First-principles data

Compound; Symmetry; Case; Method; Remark; Result
H2O adsorbed on W(110); -; -; rev-vdW-DF2; this method missed its lab check; adsorption energy ΔE_ads (exothermic negative) -0.72 eV
amorphous Ta2O5 with 4.7 OH per nm²; -; "reaction O-H* + Ru(EtCp)2 → O-Ru(EtCp)* + EtCpH (Ru(EtCp)2 = bis(ethylcyclopentadienyl)ruthenium) at a full inhibitor layer of (dimethylamino)trimethylsilane (bound by SiMe3(NMe2) + H* → SiC3H9* + C2H7N; 3.9 per nm²), 1.27 nm² cell"; r2SCAN+rVV10; "not checked against measurements; crowded by its periodic images; from a constrained structure, not a true saddle; one patch of a glass that a learned potential made; the slab has a lower form"; activation energy from the adsorbed state 6.82 eV
baddeleyite-type hafnium oxide; -; defect pair of a vacant O site and a vacant O site, in its lowest form at each charge; r2SCAN meta-GGA; "the pair may not be bound; not checked against measurements"; "ΔV_rel (q = +3, EF = EV) -1.0 Å3; relaxation volume in charge state +3 with the Fermi level at the conduction band minimum 1.6 Å3"
Al2O3 on Al0.25Ga0.75N(0001); -; mean line of the regular Ga atoms inside the Al0.25Ga0.75N in a stack; PBEsol on HSE06 geometries; "one small model of the interface; the glass has partly ordered"; standard deviation of per-atom Ga 2p shifts in the initial-state approximation 0.05 eV
amorphous In-Ga-O with In:Ga = 3:1; -; O atom (neighbours In at 2.06 Å (which has 5 O), In at 2.16 Å (6 O), In at 2.19 Å (6 O), In at 2.32 Å (6 O)), defect-free, quenched sample 2, 1 eV broadening, energy scale calibrated to ZnO's measured peak; LAK with a full core hole on r2SCAN geometries; "not checked against measurements; a learned potential made the glass"; "oxygen K-edge photoabsorption cross section at peak 1 of 3 1.07 Mb; X-ray absorption cross-section σ at the 2nd of 3 O K-edge peaks 0.67 Mb; O K-edge XAS peak height (absolute cross section, 3rd of 3 peaks) 0.58 Mb"
vacancy-compensated Ca-doped Pca2₁ Hf0.5Zr0.5O2, Ca on 3.12% of cation sites and vacancies on 1.56% of O sites; -; (111) film at 0% biaxial strain, one quasi-random Zr16Hf15CaO63 cell, uniform polarization reversal with oxygen crossing the cation planes, through Pbcm; HSE06 on r2SCAN+rVV10 geometries; not checked against measurements; activation barrier for ferroelectric switching 178.7 meV per formula unit
gas-phase EI fragmentation TaOI2 + e⁻ → [TaOI]⁺ + I + 2e⁻; -; -; B2GP-PLYP-D3(BJ)//ωB97X-D3(BJ); not checked against measurements; thermochemical threshold at 0 K 11.48 eV
amorphous In-Ga-O with In:Ga = 1:5; -; "O atom (of a hydroxyl; neighbours Ga at 1.83 Å (which has 4 O), Ga at 2.07 Å (5 O); H at 0.983 Å; 0.98 Å from the defect) at interstitial H (charge +1; as a hydroxyl; nearest metals Ga at 2.3 Å, Ga at 2.6 Å, Ga at 2.6 Å, Ga at 2.7 Å and Ga at 2.9 Å)"; HSE06 ΔSCF on r2SCAN geometries; "a learned potential made the glass; without the cell's charged background, about 0.2 eV higher per unit of positive charge"; oxygen 1s core-level binding energy minus its mean value in the film without defects 1.06 eV
Ru interstitial in a-HfAl2O5; -; charge +2, Fermi level at mid-gap, mean over cells' lowest sites; HSE06 on r2SCAN geometries; "not checked against measurements; a learned potential made the glass; the glass settled further in some cells"; E_sol vs. isolated Ru atom -3.62 eV
amorphous In-Ga-Zn oxide (In:Ga:Zn = 2:3:1); -; "O vacancy (charge +1; the missing O was bonded to 1 In and 2 Ga; nearest metals Ga at 1.8 Å, In at 2.1 Å, Ga at 2.6 Å, Ga at 3.4 Å and Ga at 3.7 Å)"; HSE06 on r2SCAN geometries; "not checked against measurements; a learned potential made the glass; this form is never the stable one in HSE06"; "standard deviation σ of the entire In, Ga and H hyperfine pattern in ESR 176.8 mT; square root of the second central moment of the full EPR spectrum due to In, Ga and H hyperfine interactions without the nucleus contributing most 37.9 mT; spin participation ratio (as a fraction of a cell of about 170 atoms) 0.048"
the gas-phase reaction SiCp(OMe)3 → SiCp(OMe)2 + OMe; -; -; a collision-limit estimate on PBE0-D3(BJ); not checked against measurements; "log10 k∞ (s⁻¹), upper bound, 200 °C -33.1; log10 k∞ (s⁻¹), upper bound, 300 °C -23.9; log10 k∞ (s⁻¹), upper bound, 400 °C -17.4"
diamond cubic Si; Fd-3m; Ti on Si's site, charge -1, spin 1/2, about D2d symmetry, nucleus: Si with 4 Si at 2.36 Å, 6.66 Å from the atom with the most spin, mean of 8 alike; r2SCAN on HSE06 geometries; "sensitive to the k-mesh; rough, as it's sensitive to the k-mesh; the isotropic part lacks core polarization"; "²⁹Si a_iso -5.26 MHz; ²⁹Si anisotropic HFCC A_aniso (A∥ = A_iso + 2A_aniso) -0.08 MHz"
amorphous In-Zn-O with In:Zn = 1:1; -; In atom (bonded to 5 O at 2.06 to 2.21 Å), defect-free, quenched sample 4; r2SCAN with semicore states; "such values missed their lab check, which had only other elements; a learned potential made the glass"; ¹¹⁵In nuclear quadrupole coupling constant (C_Q) 221 MHz
Si2N2O; Cmc21; Ti on Si's site, charge -1, spin 1/2, about C1 symmetry, nucleus: Si with 1 O at 1.63 Å and 3 N at 1.67 to 1.74 Å, 3.02 Å from the atom with the most spin; PBEsol on HSE06 geometries; the isotropic part lacks core polarization; "²⁹Si a_iso -19.8 MHz; ²⁹Si anisotropic HFCC A_aniso (A∥ = A_iso + 2A_aniso) -1.26 MHz"
amorphous phase of In-Ga-Zn-O with 1:4:1 cation stoichiometry; -; "O atom (bonded to 1 In, 1 Ga and 2 Zn; 3.54 Å from the defect) at an O vacancy (charge +2; the missing O was bonded to 3 Ga; nearest metals Ga at 2.0 Å, Ga at 2.1 Å, Ga at 2.2 Å, Ga at 2.9 Å and Ga at 3.5 Å)"; LAK on r2SCAN geometries; "such values missed their lab check; a learned potential made the glass; includes a lasting rearrangement of the glass"; nuclear quadrupole coupling constant C_Q of ¹⁷O -1.97 MHz
freestanding Hf0.5Zr0.5O2 membrane with (011) faces and 8 cation layers, derived from the monoclinic P21/c polymorph; -; Hf and Zr in alternate planes, with 3 × (O replaced by 2 F) on each face per 38 Å² cell; one-shot HSE06 on r2SCAN+rVV10 orbitals and geometries; "not checked against measurements; the k-mesh can miss a band edge"; "ionisation energy I measured to the upper of the slab's two vacuum levels 10.58 eV; ionization energy of the surface with the lower vacuum level 10.52 eV; electron affinity (EA) at the higher-vacuum-level face 4.80 eV; EA (lower-vacuum-level face) 4.74 eV; calculated Eg (counting any surface states) 5.78 eV"